First-principles data

- TiTaF₇ (P2₁, No. 4): r2SCAN+U+rVV10 maximum local magnetic moment 0.77 μ_B, magnetisation μ0M 0.00 T, min(E_non-FM) − EFM -5 meV per magnetic atom
- full-Heusler Co₂CrSi: PBEsol+DMFT at 600 K with a fixed double counting, paramagnetic DMFT gap in the paramagnetic phase 0.0 eV, maximum instantaneous local moment along a single axis (DMFT) 3.12 μ_B, largest persistent on-site moment along one axis in the paramagnetic DMFT solution 2.70 μ_B
- La₄O₅ (R-3m, No. 166): r2SCAN cell volume per atom 19 Å^3/atom
- ZrSi₂S₆ (P2₁/c, No. 14): r2SCAN+rVV10 mass density 2.70 g cm⁻³, energy relative to competing phases 15 meV per atom, cohesive energy Ec 4.87 eV/atom
- Pt3P4 (P21/c), no spin: r2SCAN+rVV10 enthalpy of formation -0.6 eV/atom
- Zn₄MoN₄ (Pmn2₁, No. 31): r2SCAN enthalpy of formation -0.2 eV/atom
- Mn₅Ir₃ (P-4m2, No. 115): r2SCAN cell volume per atom 14 Å^3/atom
- TaOsB (Pmma, No. 51): r2SCAN cell volume per atom 12 Å^3/atom
- CuTi₄N₃ (P6₃/mmc, No. 194): r2SCAN enthalpy of formation -1.5 eV/atom
- Ruddlesden–Popper Sr₂FeO₃F: r2SCAN+U incompressibility 109 GPa
- LaTh₂Mn₃C₆ (Amm2, No. 38): PBEsol calculated band gap 0.0 eV
- wurtzite AlN: r2SCAN, at 0 K, by one route Ps 134.6 μC/cm²; vs observed: spontaneous polarisation = 5.5 μC/cm² (wurtzite, along c, magnitude, from stacking fault potential, uncertainty 0.032, electron holography)
- monoclinic Pb₃(PO₄)₂: r2SCANh calculated band gap 4.8 eV
- ZrTa₂N₂ (P6₃/mmc, No. 194): PBEsol elastic shear modulus 137.1 GPa, elastic modulus (E) 354 GPa
- Mg₃ScAlN₄ (P2₁/c, No. 14): r2SCAN mass density 3.16 g cm⁻³, energy relative to competing phases 40 meV per atom, cohesive energy Ec 4.86 eV/atom
- SrScAlTiO₆ (P2₁, No. 4): r2SCAN total magnetic moment per atom 0.0 μB per atom